Simulation summary

NiAs-type PtBi [P63/mmc] by MACE-MPA-0 (machine-learned potential) (remark: without LO-TO splitting) -> highest phonon wavenumber at q = 0 (without LO–TO splitting) 139 cm^-1
Al8Eu6SiZn15 [#225] by PBE+U -> computed k-mesh bandgap (can be wider than the actual bandgap, values under 0.1 eV given as 0) 0.00 eV
ordered Hf0.5Zr0.5O2 [#115], under biaxial strain of +0.8% in the (001) plane by DFT (PBEsol) -> lowest zone-centre optic mode frequency (negative when imaginary) 78.54 cm^-1, mean electronic dielectric constant ε_∞ 5.375
Ge2NbSc [#31], +1.5% biaxial strain in (100), no Poisson relaxation by DFT (PBE) -> electronic density of states near the Fermi level (within about 0.2 eV) 0.294 states/eV per atom, E_strained − E_unstrained 6.285 meV/atom, mean in-plane stress σ_∥ (positive = tensile) 3.831 GPa